DFT results

Pm-3n Nb3Ge(100) on Fm-3m LiCl(100); r2SCAN+rVV10; shortest film–substrate distance: 2.77 angstrom; interfacial dipole: 1.24 eV
Gd3Si5 on InAlP2(001); DFT (r2SCAN); interface energy E_int: -0.213 J/m²
Fm-3m BaF2(111) on R-3 Zn2SiO4(21-31); r2SCAN+rVV10 with HSE06 band edges; VBO (BaF2 − Zn2SiO4): -2.16 eV; CBO (BaF2 − Zn2SiO4): 1.82 eV
hexagonal NiSb(0001)/fluorite ThO2(111) interface; r2SCAN+rVV10 (remark: this method failed a lab check: work of separation); W_sep: 2.18 J/m²
cubic KMgF3(100) deposited on rhombohedral La4Ti3O12(10-14); r2SCAN+rVV10 with HSE06 band edges; VBO (KMgF3 − La4Ti3O12): -2.74 eV; CBO (KMgF3 − La4Ti3O12): 2.56 eV
YB2C4 in Cmcm; DFT (PBEsol); volume: 10.9 Å^3/atom
Y on BeTe(110); r2SCAN with HSE06 band edges (remark: this method failed a lab check: a barrier's change between two contacts on one III–V crystal; this method failed a lab check: a barrier's change between two nitrides or other such compounds on Si or Ge); E_c − E_F at the interface: 0.944 eV; E_F − E_v at the interface: 1.46 eV
α-Al(100)/rhombohedral ZrCl2(0001) interface, fit 2; r2SCAN+rVV10; shortest film–substrate distance: 3.76 angstrom; interfacial dipole: 0.286 eV
Fm-3m PbTe(111) on P63/mmc MoSe2(0001); r2SCAN+rVV10; W_sep: 0.297 J/m²; shortest film–substrate distance: 3.30 angstrom; interfacial dipole: -0.427 eV
Mg4Zn4TeS7 in F-43m; DFT (r2SCAN); shear elastic modulus: 25 GPa; Young's modulus E: 67 GPa
TiAl(101) deposited on Zr-terminated orthorhombic perovskite-structured CaZrO3(010); r2SCAN+rVV10; interfacial separation: 1.05 angstrom
Fm-3m TiN(100) on P63/mmc BN(0001); r2SCAN+rVV10 (remark: this method failed a lab check: work of separation); W_sep: 0.470 J/m²